{"compound": "Nb₂Pb", "space_group": "I4/mmm, No. 139", "method": "HSE06", "mean atomic volume [Å3/atom]": 19.6}
{"compound": "ordered Mg₀.₂₅Zn₀.₇₅S₀.₂₅Te₀.₅Se₀.₂₅", "space_group": "Pmm2, No. 25", "method": "PBEsol", "electron band mass [m_0]": 0.13}
{"compound": "P₂Zn", "space_group": "I4₁22, No. 98", "method": "r²SCAN", "mass density [g/cm^3]": 3.804, "average nearest-neighbor distance [Å]": 2.276, "cell length a [Å]": 7.286, "unit-cell edge length c [Å]": 4.188, "avg. NN distance at the Zn site (4 neighbors) [Å]": 2.449, "measured": "P2Zn (phase not stated): density 3.51 g/cm³"}
{"compound": "F", "space_group": "P6₃/m, No. 176", "method": "HSE06+D3", "remark": "doubtful: two programs disagree under rVV10", "cell length a [Å]": 8.802, "unit-cell edge length c [Å]": 3.138, "average nearest-neighbor distance [Å]": 1.389, "shortest F–X distance (X in the first shell) [Å]": 1.389, "maximum distance from F to its first-shell neighbors [Å]": 1.389}
{"compound": "ZrTiBr8", "space_group": "P2", "method": "r²SCAN+D3(BJ)", "remark": "doubtful", "orientationally averaged effective hole mass (harmonic average) [m_0]": 1.249}
{"compound": "Pd₂VW", "space_group": "Cmmm, No. 65", "method": "SevenNet-0 (machine-learned potential)", "E_f [eV/atom]": -0.11}
{"compound": "Ag₂CdSSnTe₃", "space_group": "Cm, No. 8", "system": "-3% [010] uniaxial strain", "method": "r²SCAN", "strain energy per atom [meV per atom]": 3.694, "uniaxial stress (tension positive) [GPa]": -1.249}
{"compound": "Cr₂La₂O₃S₂", "space_group": "I4/mmm, No. 139", "method": "r²SCAN", "remark": "not the ground state", "lowest q = 0 optical phonon frequency ν_opt (minus sign if imaginary) [cm-1]": 65.27}
{"compound": "B2 AlRh", "space_group": "Pm3̄m, No. 221", "method": "PBEsol", "DOS near E_F (about ±0.2 eV) [states/eV per atom]": 0.293, "avg. Fermi velocity v_F [10⁵ m/s]": 5.423, "direction-averaged Drude plasma frequency [eV]": 4.933, "direction-averaged ρλ [10⁻¹⁶ Ω m²]": 16.91}
{"compound": "HfN₃TiZr", "space_group": "C2, No. 5", "method": "r²SCAN", "cell length a [Å]": 5.469, "unit-cell parameter b [Å]": 9.479, "unit-cell edge length c [Å]": 3.158, "mass density [g/cm^3]": 8.931, "average nearest-neighbor distance [Å]": 2.205, "mean interatomic distance between titanium and its 6 nearest neighbouring atoms [Å]": 2.217}
{"compound": "cristobalite-type BO₄P", "space_group": "I4̄, No. 82", "system": "at a pressure of 4 GPa", "method": "HSE06+BSE", "binding energy of the lowest Q = 0 exciton [eV]": 1.413, "lowest bright exciton energy [eV]": 9.239, "index of refraction n at a wavelength of 589 nm accounting for electron-hole attraction": 1.669, "measured": "BO4P (high-cristobalite type, I-4) at ambient pressure: refractive index 1.597 (at 589 nm, mean index)"}
{"compound": "PdTi₄Zn", "space_group": "Cmmm, No. 65", "method": "LDA", "remark": "doubtful: the average over energy may be far from the value at the Fermi level itself, and can even change the other way", "DOS near E_F (about ±0.2 eV) [states/eV per atom]": 0.681}
{"compound": "C₆Nb₃Ta₂W", "space_group": "P3m1, No. 156", "method": "PBEsol", "mean atomic volume [Å3/atom]": 10.9}
{"compound": "Ga3AlSbP3", "space_group": "Pm", "method": "MACE-MPA-0 (machine-learned potential)", "remark": "without LO-TO splitting", "highest optical phonon frequency at Γ [cm-1]": 379}
{"compound": "Sn₄Sr", "space_group": "I4/mmm, No. 139", "method": "PET-MAD-S 1.6 (machine-learned potential)", "remark": "without LO-TO splitting", "highest optical phonon frequency at Γ [cm-1]": 150}
{"compound": "CuRu₂Sc₃", "space_group": "P4/mmm, No. 123", "method": "PET-MAD-S 1.6 (machine-learned potential)", "remark": "without LO-TO splitting", "highest optical phonon frequency at Γ [cm-1]": 317}